CsLuSiS4 (P212121) was studied in a fit to the RPA's screening (on r2SCAN's bands), where its screening wave vector equals 1.25 Å⁻¹.
Within r2SCAN+D4, ZrCl3 (Cmcm) is found to have a mass per unit volume of 3.31 g/cm3 and an energy relative to the most stable decomposition products of 54 meV per atom. Experimentally, ZrCl3 (hexagonal) has a density of 3 g/cm³.
Within DFT (PBE), Sc2FeH2 (I4/mmm) is found to have a calculated bandgap of 0.00 eV.
the molybdenum palladium boride Mo2PdB3 (Cmcm) was studied in r2SCAN meta-GGA, where its compression modulus equals 291 GPa.
the barium silver bismuth telluride Ba4AgBiTe2 (I4/mmm) was studied in r2SCAN+rVV10, where its magnetic moment equals 0.00 Bohr magnetons per atom.
Within r2SCAN meta-GGA, the lithium bismuth copper fluoride LiBiCu2F8 (I422) is found to have a formation energy from the elements of -2.29 eV/atom.
PBr3Cl6 (P1) was studied in r2SCAN+D4, where its volume equals 31.8 A^3/atom.
the barium manganese scandium oxide Ba2MnScO5 (Pmc2_1) was studied in r2SCAN+U, where its mass per unit volume equals 5.64 g/cm3.